r2SCAN predicts that a neutral Sn-on-Ge antisite (SnGe) in Sn$_2$Ge$_3$SiN$_8$ [No. 160] (28-atom supercell) has a mean radial shift ⟨Δr⟩ of the defect's first neighbours (negative if inward) of 0.090 angstrom and a largest host-atom relaxation distance of 0.105 angstrom.
HSE06 gives Br on the S site ($\mathrm{Br_{S}}$) (site 2 of 4) in RbVP$_2$S$_7$ [No. 5] (substituted fraction x = 1/28) a computed energy gap between occupied and unoccupied states of 1.449 eV, a total magnetization of the cell of 9 Bohr magnetons and a maximum local spin moment of 2.538 Bohr magnetons.
MVS gives RhAsS (001) [No. 198] (14.4 Å thick film) an E$_{vac}$ − E$_{CBM}$ of 4.79 eV.
r2SCAN+SOC gives the (10-10) surface of Ba2Au6Ge3 [P-62m] (6.8 Å film) an electronic DOS in a window of about ±0.2 eV centered on the Fermi energy of 0.657 states/eV per atom.
HSE06 gives a neutral Al-site vacancy (VAl) (site 3 of 3) in ordered Ga$_{0.25}$Al$_{0.75}$Sb [No. 9] (32-atom supercell) a computed largest eigenvalue gap in the neighborhood of the Fermi level of 1.101 eV and a computed energy gap between occupied and unoccupied states of 0.000 eV.
HSE06 gives Rb$_2$NaCrF$_6$ (110) [No. 225] (11.9 Å thick film) a maximum local spin moment of 2.582 Bohr magnetons.
PBEsol+DMFT gives Sb on the As site (SbAs) (site 3 of 3) in Sr$_2$PdNi$_3$As$_4$ [No. 115] (x_Sb = 12.5%) a max. long-lived d moment (PM state) of 0.200 Bohr magnetons and a max. d-shell μ$_{inst}$ of 1.015 Bohr magnetons.
optPBE-vdW gives Br on the S site (BrS) (site 1 of 2) in PbSnSSe [No. 8] (substituted fraction x = 1/9) (remark: doubtful: it includes the strain energy of another functional's geometry) a ΔE$_{sub}$ of -0.07 eV.